amorphous mixed oxide of indium, gallium and zinc in the atomic proportions 2:1:1, In atom (neighbours O at 2.02, 2.10, 2.12, 2.14 and 2.17 Å; nearest metal Ga at 3.11 Å), defect-free, melt-quenched sample 2 by LAK ΔSCF on r2SCAN geometries (remark: not checked against measurements; a learned potential made the glass) → core-level In 3d binding-energy shift (relative to its element's mean in the defect-free film) -0.23 eV
non-crystalline InGaZnO4, In atom (with a share of the trapped electrons; neighbours O at 2.11, 2.12, 2.19 and 2.36 Å; nearest metal In at 3.07 Å; 1.75 Å from the defect) at an O vacancy (charge 0; the missing O was bonded to 3 In and 1 Ga; nearest metals In at 1.8 Å, In at 2.0 Å, In at 2.2 Å, Ga at 2.4 Å and Ga at 3.3 Å) by r2SCAN ΔSCF (remark: not checked against measurements; a learned potential made the glass) → core-level In 3d binding-energy shift (relative to its element's mean in the defect-free film) -0.25 eV
amorphous mixed oxide of indium, gallium and zinc in the atomic proportions 1:2:1, In atom (with a share of the trapped electrons; neighbours O at 2.12, 2.16, 2.18 and 2.46 Å; nearest metal Ga at 2.67 Å; 1.44 Å from the defect) at an O vacancy (charge 0; the missing O was bonded to 1 In, 2 Ga and 1 Zn; nearest metals In at 1.4 Å, Ga at 1.8 Å, Zn at 2.5 Å, Ga at 2.5 Å and Ga at 3.5 Å) by r2SCAN ΔSCF (remark: not checked against measurements; a learned potential made the glass) → core-level In 3d binding-energy shift (relative to its element's mean in the defect-free film) -0.10 eV
amorphous In-Ga-Zn oxide (In:Ga:Zn = 10:1:1), In atom (neighbours O at 2.06, 2.07, 2.13, 2.16 and 2.26 Å; nearest metal Ga at 2.92 Å; 2.65 Å from the defect) at interstitial H (charge +1; as a hydroxyl; nearest metals In at 2.5 Å, In at 2.7 Å, Ga at 2.7 Å, In at 2.8 Å and In at 2.9 Å) by LAK ΔSCF on r2SCAN geometries (remark: not checked against measurements; a learned potential made the glass; includes a lasting rearrangement of the glass; without the cell's charged background, about 0.2 eV higher per unit of positive charge) → core-level In 3d binding-energy shift (relative to its element's mean in the defect-free film) 0.27 eV
amorphous mixed oxide of indium, gallium and zinc in the atomic proportions 2:1:2, In atom (with a share of the trapped electrons; neighbours O at 2.11, 2.18, 2.34 and 2.39 Å; nearest metal Ga at 2.70 Å; 2.01 Å from the defect) at an O vacancy (charge 0; the missing O was bonded to 3 In and 1 Ga; nearest metals Ga at 1.8 Å, In at 2.0 Å, In at 2.4 Å, In at 2.5 Å and Ga at 3.5 Å) by LAK ΔSCF on r2SCAN geometries (remark: not checked against measurements; a learned potential made the glass) → core-level In 3d binding-energy shift (relative to its element's mean in the defect-free film) -0.20 eV
amorphous In-Ga oxide (In:Ga = 1:2), In atom (neighbours O at 2.11, 2.15, 2.20, 2.31 and 2.63 Å; H at 1.75 Å; nearest metal Ga at 3.10 Å; 1.75 Å from the defect) at interstitial H (charge -1; as H on metal; nearest metals In at 1.8 Å, In at 2.0 Å, Ga at 2.8 Å, In at 3.0 Å and In at 3.6 Å) by LAK ΔSCF on r2SCAN geometries (remark: not checked against measurements; a learned potential made the glass; usually not the lowest form at this charge; includes a lasting rearrangement of the glass; without the cell's charged background, about 0.2 eV higher per unit of positive charge) → core-level In 3d binding-energy shift (relative to its element's mean in the defect-free film) -0.01 eV
bixbyite In2O3, substitutional selenium impurity at the oxygen site, charge +2, atom: In with 4 O at 2.06 to 2.14 Å and 1 Se at 2.45 Å, 2.4 Å from the defect by r2SCAN ΔSCF (remark: such values missed their lab check, which had only other elements) → core-level In 3d binding-energy shift (relative to the same site in the perfect crystal) 1.02 eV, core-level In 3d binding-energy shift (relative to the mean over In's sites in the perfect crystal) 1.03 eV, initial-state part of the In 3d shift (relative to the same site in the perfect crystal) 1.27 eV, final-state (screening) part of the In 3d shift (relative to the same site in the perfect crystal) -0.25 eV
amorphous In-Ga oxide (In:Ga = 3:1), In atom (neighbours O at 2.05, 2.12, 2.16, 2.18 and 2.23 Å; nearest metal Ga at 2.99 Å), defect-free, quenched sample 1 by LAK ΔSCF on r2SCAN geometries (remark: not checked against measurements; a learned potential made the glass) → core-level In 3d binding-energy shift (relative to its element's mean in the defect-free film) 0.15 eV
amorphous mixed oxide of indium, gallium and zinc in the atomic proportions 2:2:1, In atom (with a share of the trapped electrons; neighbours O at 2.20, 2.21, 2.24 and 2.25 Å; nearest metal In at 2.85 Å; 3.6 Å from the defect) at interstitial H (charge -1; as a hydroxyl; nearest metals Ga at 2.4 Å, In at 2.6 Å, In at 2.6 Å, In at 2.6 Å and In at 2.9 Å) by HSE06 ΔSCF on r2SCAN geometries (remark: not checked against measurements; a learned potential made the glass; it may ionize in a larger cell; metals trap two of the electrons, and in HSE06 such forms are almost never as stable as charge +1; without the cell's charged background, about 0.2 eV higher per unit of positive charge) → core-level In 3d binding-energy shift (relative to its element's mean in the defect-free film) -0.61 eV
amorphous In-Zn oxide (In:Zn = 1:5), In atom (neighbours O at 2.12, 2.17, 2.20 and 2.33 Å; H at 1.73 Å; nearest metal Zn at 3.02 Å; 1.73 Å from the defect) at an O vacancy holding one H (charge -1; as H on metal; the missing O was bonded to 3 In; nearest metals In at 2.1 Å, In at 2.1 Å, In at 2.3 Å, In at 3.5 Å and Zn at 3.5 Å) by HSE06 ΔSCF on r2SCAN geometries (remark: not checked against measurements; a learned potential made the glass; it may ionize in a larger cell; metals trap two of the electrons, and in HSE06 such forms are almost never as stable as charge +1; without the cell's charged background, about 0.2 eV higher per unit of positive charge) → core-level In 3d binding-energy shift (relative to its element's mean in the defect-free film) -0.04 eV
amorphous mixed oxide of indium, gallium and zinc in the atomic proportions 3:1:1, In atom (with a share of the trapped electrons; neighbours O at 2.21, 2.27, 2.40 and 2.50 Å; nearest metal Zn at 2.63 Å; 2.54 Å from the defect) at interstitial H (charge -1; as a hydroxyl; nearest metals In at 2.5 Å, Zn at 2.7 Å, In at 2.7 Å, In at 2.8 Å and Zn at 3.1 Å) by r2SCAN ΔSCF (remark: not checked against measurements; a learned potential made the glass; it may ionize in a larger cell; metals trap two of the electrons, and in HSE06 such forms are almost never as stable as charge +1; without the cell's charged background, about 0.2 eV higher per unit of positive charge) → core-level In 3d binding-energy shift (relative to its element's mean in the defect-free film) -0.45 eV
amorphous mixed oxide of indium, gallium and zinc in the atomic proportions 4:2:3, In atom (with a share of the trapped electrons; neighbours O at 2.07, 2.09, 2.13 and 2.61 Å; nearest metal In at 2.75 Å; 3.02 Å from the defect) at interstitial H (charge -1; as a hydroxyl; nearest metals In at 2.6 Å, In at 2.7 Å, In at 3.0 Å, Zn at 3.0 Å and In at 3.2 Å) by r2SCAN ΔSCF (remark: not checked against measurements; a learned potential made the glass; metals trap two of the electrons, and in HSE06 such forms are almost never as stable as charge +1; without the cell's charged background, about 0.2 eV higher per unit of positive charge) → core-level In 3d binding-energy shift (relative to its element's mean in the defect-free film) -0.53 eV
amorphous mixed oxide of indium, gallium and zinc in the atomic proportions 1:3:2, In atom (with a share of the trapped electrons; neighbours O at 2.10, 2.22, 2.30 and 2.49 Å; nearest metal Ga at 2.65 Å; 3.44 Å from the defect) at interstitial H (charge -1; as a hydroxyl; nearest metals Ga at 2.4 Å, Zn at 2.5 Å, Zn at 2.5 Å, Zn at 2.7 Å and Ga at 2.7 Å) by HSE06 ΔSCF on r2SCAN geometries (remark: not checked against measurements; a learned potential made the glass; metals trap two of the electrons, and in HSE06 such forms are almost never as stable as charge +1; includes a lasting rearrangement of the glass; without the cell's charged background, about 0.2 eV higher per unit of positive charge) → core-level In 3d binding-energy shift (relative to its element's mean in the defect-free film) -0.39 eV
amorphous mixed oxide of indium, gallium and zinc in the atomic proportions 2:1:3, In atom (with a share of the trapped electrons; neighbours O at 2.08, 2.20 and 2.32 Å; nearest metal Zn at 2.61 Å; 1.65 Å from the defect) at an O vacancy (charge 0; the missing O was bonded to 2 In and 2 Zn; nearest metals Zn at 1.6 Å, In at 1.7 Å, In at 2.4 Å, Zn at 2.4 Å and Zn at 3.7 Å) by r2SCAN ΔSCF (remark: not checked against measurements; a learned potential made the glass) → core-level In 3d binding-energy shift (relative to its element's mean in the defect-free film) -0.72 eV
amorphous mixed oxide of indium, gallium and zinc in the atomic proportions 5:1:3, In atom (neighbours O at 2.04, 2.05, 2.05, 2.24 and 2.51 Å; nearest metal Ga at 3.22 Å; 2.28 Å from the defect) at an O vacancy (charge +2; the missing O was bonded to 3 In and 1 Zn; nearest metals In at 2.3 Å, In at 2.7 Å, Zn at 2.7 Å, In at 2.8 Å and In at 3.4 Å) by r2SCAN ΔSCF (remark: not checked against measurements; a learned potential made the glass; includes a lasting rearrangement of the glass; without the cell's charged background, about 0.2 eV higher per unit of positive charge) → core-level In 3d binding-energy shift (relative to its element's mean in the defect-free film) 0.16 eV
amorphous mixed oxide of indium, gallium and zinc in the atomic proportions 4:1:1, In atom (neighbours O at 2.07, 2.13, 2.15, 2.16, 2.24 and 2.37 Å; nearest metal Zn at 2.94 Å; 2.81 Å from the defect) at interstitial H (charge +1; as a hydroxyl; nearest metals In at 2.5 Å, In at 2.6 Å, In at 2.8 Å, Ga at 3.1 Å and In at 3.1 Å) by HSE06 ΔSCF on r2SCAN geometries (remark: not checked against measurements; a learned potential made the glass; without the cell's charged background, about 0.2 eV higher per unit of positive charge) → core-level In 3d binding-energy shift (relative to its element's mean in the defect-free film) 0.15 eV
all-amorphous HfO2-on-InGa3Zn2O8 stack, In atom (bonded to 5 O at 2.04 to 2.27 Å; 2.3 Å from the defect's centre; 3.4 Å into the amorphous InGa3Zn2O8 from the interface) at an O vacancy (charge +2; 4.1 Å into the amorphous InGa3Zn2O8 from the interface) in a stack by HSE06 ΔSCF (remark: atoms' shifts narrowly missed their lab check; one small model of the interface; includes a wider rearrangement of the stack; atoms move off their sites) → core-level In 3d binding-energy shift (relative to the mean line inside the amorphous InGa3Zn2O8 without the defect) 0.97 eV
amorphous In-Ga-Zn oxide (In:Ga:Zn = 3:1:2), In atom (with a share of the trapped electrons; neighbours O at 2.12, 2.16, 2.25, 2.25 and 2.26 Å; nearest metal In at 2.82 Å; 2.38 Å from the defect) at an O vacancy holding one H (charge -1; as H on metal; the missing O was bonded to 3 In and 1 Zn; nearest metals Zn at 1.7 Å, In at 2.1 Å, In at 2.4 Å, In at 2.5 Å and In at 3.5 Å) by HSE06 ΔSCF on r2SCAN geometries (remark: not checked against measurements; a learned potential made the glass; it may ionize in a larger cell; metals trap two of the electrons, and in HSE06 such forms are almost never as stable as charge +1; without the cell's charged background, about 0.2 eV higher per unit of positive charge) → core-level In 3d binding-energy shift (relative to its element's mean in the defect-free film) -0.76 eV